Computed values

formula	system	method	remark	result
amorphous SiO2 with 4.1 OH per nm²	band of the bend of OH bonded to Si (mixed with the motion of the slab's own bonds; the lower in wavenumber of 2 such; one mode per cell) at the reacting site before the step O-H* + O-MoCl4* → (O)2MoCl3* + HCl (earlier: MoCl5 binds at O-H and loses Cl as HCl), 1.5 nm² cell	r2SCAN+rVV10	such values missed their lab check in r2SCAN+rVV10; one small patch, and a learned potential made the glass; less sure, as it couples to atoms that were held	harmonic wavenumber 821 cm-1
diamond cubic Si	N–Bi defect pair ($\mathrm{N_{i}}$–$\mathrm{Bi_{Si}}$), charge 0, Cs symmetry, local vibrational mode: the highest of 3	RPBE at r2SCAN's lattice	-	harmonic wavenumber (64-site cell, one k-point) 999 cm-1